Formula & Space group & System & Functional & Remark & Result \\
\hline
Zn$_2$SiO$_4$ in non-crystalline form & - & reaction Si-O + H2 → Si-H + H-O of one molecule with one Si-O bond, at one 1.62 Å bond picked for a low transition state, with the attacked Si bonded to 4 O, and the leaving O to 1 Si and 2 Zn at angles of 120° and 141° to the bond & PBE0-D3(BJ) on r2SCAN+rVV10 geometries & barely checked against measurements; a learned potential made the glass; other bonds change too; probably about 0.2 eV too low, to judge by coupled cluster on molecules; the search is unsure in glasses with a metal; reducing the cations instead may be far more favourable; the attacked bond doesn't fully break & energy of the activated complex relative to the free gas and the bare glass 1.36 eV; reaction barrier measured from the molecule's most stable state beside the bond 0.98 eV \\
ditungsten nitride (W$_2$N) & I4$_1$/amd & La substitutional on W & PBEsol on r2SCAN geometries & not checked against measurements; the host's order may not be its lowest & defect formation energy of dissolved La, chemical potentials fixed by bulk La and bulk W 0.85 eV \\
zinc-blende SiGe & - & Co interstitial defect, an ordered alloy, charge 0, spin 3/2, about Td symmetry, nucleus: Si with 4 Ge at 2.40 Å, 7.21 Å from the atom with the most spin, mean of 4 alike & DD-PBE0 on HSE06 geometries & the isotropic part lacks core polarization & isotropic hyperfine constant a(²⁹Si) -3.17 MHz; anisotropic ²⁹Si hyperfine constant b (A∥ = a + 2b) -0.06 MHz \\
a-In–Ga–Zn–O with cation ratio In:Ga:Zn = 3:1:1 & - & O atom (bonded to 2 In and 2 Zn; 2.33 Å from the defect) at an O vacancy (charge +2; the missing O was bonded to 2 In and 2 Zn; nearest metals In at 2.0 Å, In at 2.2 Å, Zn at 2.6 Å, Zn at 2.9 Å and Zn at 3.1 Å) & r2SCAN meta-GGA & such values missed their lab check; a learned potential made the glass; includes a lasting rearrangement of the glass & ¹⁷O C_Q -3.07 MHz; η$_Q$ 0.57 \\
Zn-Hf co-doped h-BN-like AlN (16.7% Zn, 16.7% Hf of cation sites), constrained to be planar & - & clamped to the wurtzite phase's (0001) plane at -2% biaxial strain, one quasi-random Al32Zn8Hf8N48 cell & r2SCAN+rVV10 & - & crystal volume per cation-sublattice site 20.48 Å3; axial ratio c/a 1.514; average biaxial film stress σ$_f$ (compressive negative) -36.2 GPa \\
an extra Ir atom in hydrogenated amorphous silicon nitride (SiN:H) with 20% H & - & charge +1, mean over cells & r2SCAN meta-GGA & the glass is a bond-switching model & Bader atomic charge of Ir at the migration starting point -0.30 e; net spin moment at the initial site of the migration path 0.0 μ_B; first-neighbor distance of Ir at the starting point of the migration path 1.56 Å; distortion energy of the amorphous matrix in the initial state of migration 5.42 eV \\
gas-phase ligand exchange MoO2(acac)2 + SiH2Cl2 → MoO2(acac)Cl + SiH2ClOC(CH3)(CHC(CH3)(O)) & - & acac: acetylacetonate & PW6B95-D3(BJ)//ωB97X-D3(BJ) & not checked against measurements & 298 K reaction enthalpy 23.8 kJ mol⁻¹ \\
zirconium disilicide (ZrSi$_2$) & Cmcm & Ar interstitial defect, Ar takes a site of Si and pushes that atom out, under 1 bar of Ar, if no compound forms & r2SCAN+rVV10 on rescaled r2SCAN geometries & not checked against measurements & log10 of the argon solubility (atoms per host atom) at 100 °C -116.2; log10 of the argon solubility (atoms per host atom) at 400 °C -67.4; log10 of the argon solubility (atoms per host atom) at 800 °C -44.7 \\